Calculated properties

harmonic transition-state theory on rev-vdW-DF2 gives the reaction AlH3(N(CH3)3)* → AlH2(N(CH3)3)* + H* on Mo(110) precovered with 2.3 acac per nm² (1.75 nm² cell, acac: acetylacetonate) (remark: this method missed its lab check on clean surfaces' barriers; the layer has a lower arrangement that the search missed; may be too fast, as any rise to the separated fragments isn't counted) a log10 of the reactive sticking coefficient at 300 °C, neglecting site blocking by the layer of 0.0.
harmonic transition-state theory on RPBE//rev-vdW-DF2 gives the surface reaction HCOOH(ads) → CHOH(ads) + O(ads) on Ir(111) precovered with 1.2 ethylcyclopentadienyl groups per nm² (1.61 nm² cell) (remark: any barrier to entering the layer is left out) a log10 of the reactive sticking coefficient at 300 °C, neglecting site blocking by the layer of -14.7.
harmonic transition-state theory on RPBE//rev-vdW-DF2 gives the HCOOH* → HCOO* + H* step on an Ru(0001) slab with 3.1 Me-amd per nm² already adsorbed (1.59 nm² cell, Me-amd: N,N'-dimethylacetamidinate) (remark: any barrier to entering the layer is left out) a log10 of the reactive sticking coefficient at 300 °C, neglecting site blocking by the layer of -12.8.
harmonic transition-state theory on r2SCAN+rVV10//rev-vdW-DF2 gives the reaction Ru(EtCp)2* → Ru(cyclo[C(CHCH3)CHCHCHCH])(EtCp)* + H* on Al-terminated RuAl(100) precovered with 22.3 Ru per nm² (1.61 nm² cell) (remark: the same calculation in rev-vdW-DF2 missed its lab check on clean surfaces' barriers; may include the slab's own magnetism; the search may have missed a lower arrangement of the layer; may be too fast, as any rise to the separated fragments isn't counted) a log10 of the reaction probability per gas-surface collision at 300 °C of 0.0.
harmonic transition-state theory on r2SCAN+rVV10//rev-vdW-DF2 gives the reaction AlH(CH3)2* → Al(CH3)2* + H* on Al-terminated γ-TiAl(110) precovered with 8.8 Cl per nm² (1.37 nm² cell) (remark: the same calculation in rev-vdW-DF2 missed its lab check on clean surfaces' barriers; the layer has a lower arrangement that the search missed; the surface itself rearranges; counts from the reactant's rearranged layer; the top may be too high, as its layer is in a higher form than the reactant's; the search may have missed a lower arrangement of the layer; may include a further rebuilding of the surface; the layer is metastable; any barrier to entering the layer is left out; the slab's lower magnetic state isn't used) a log10 of the reactive sticking coefficient at 300 °C, neglecting site blocking by the layer of 0.0.
harmonic transition-state theory on optB88-vdW//rev-vdW-DF2 predicts that the dissociation step Mo(PF$_3$)$_6$(a) → Mo(PF$_3$)$_5$(a) + PF$_3$(a) on the Si-terminated (10$\bar{1}$1) slab of hexagonal MoSi$_2$ (remark: the same calculation in rev-vdW-DF2 missed its lab check on barriers) has a log10 of the reaction probability per gas-surface collision at 300 °C of -9.4.
harmonic transition-state theory on RPBE//rev-vdW-DF2 gives the reaction Rh(EtCp)(cod)* → Rh(cyclo[C(CHCH3)CHCHCHCH])(cod)* + H* on Rh(211) precovered with 1.1 (EtCp) per nm² (1.78 nm² cell, cod: 1,5-cyclooctadiene) (remark: may be too fast, as any rise to the separated fragments isn't counted) a log10 of the reactive sticking coefficient at 300 °C, neglecting site blocking by the layer of -26.8.
harmonic transition-state theory on rev-vdW-DF2 predicts that the reaction AlI$_3$* → AlI$_2$* + I* on Al/Ni-terminated NiAl(110) precovered with 3.0 (EtCp) per nm² (1.64 nm² cell) (remark: this method missed its lab check on clean surfaces' barriers; the saddle has no imaginary mode on a rigid slab; any barrier to entering the layer is left out; may be too fast, as any rise to the separated fragments isn't counted) has a log10 of the reactive sticking coefficient at 300 °C, neglecting site blocking by the layer of -1.5.
harmonic transition-state theory on rev-vdW-DF2 gives the reaction Ni(tmeda)Cl2* → NiCl2* + tmeda* on Ni/Si-terminated NiSi(111) precovered with 2.6 N(CH3)2 per nm² (1.54 nm² cell, tmeda: tetramethylethylenediamine) (remark: this method missed its lab check on clean surfaces' barriers; the path may rise further; any barrier to entering the layer is left out; only an estimate, as no saddle converged; may be too fast, as any rise to the separated fragments isn't counted) a log10 of the reactive sticking coefficient at 300 °C, neglecting site blocking by the layer of -0.1.
harmonic transition-state theory on rev-vdW-DF2 predicts that the reaction Ti(N(CH3)2)3(Cp)* → Ti(N(CH3)2)2(Cp)* + N(CH3)2* on Si-terminated C54-TiSi2(111) precovered with 7.7 CH3 per nm² (1.82 nm² cell) (remark: this method missed its lab check on clean surfaces' barriers; the barrier may be too high, as the path starts above the reactants' lowest state; the surface itself rearranges; the layer rearranges into a higher form than its reference, and a lower one may exist; may be too fast, as any rise to the separated fragments isn't counted) has a log10 of the reactive sticking coefficient at 300 °C, neglecting site blocking by the layer of -21.7.